Calculated properties

With r2SCAN, we obtain for Ta-site Pb (Pb_Ta) in In2NbTa2Se6 (C2) (1 of 6 replaced) (remark: doubtful: the cells may differ in a second way, such as a distortion that only some of them made, so their differences needn't come from the stated change) a c-axis length of 9.133 Å and a volumetric strain based on volume per atom of 5.471 %.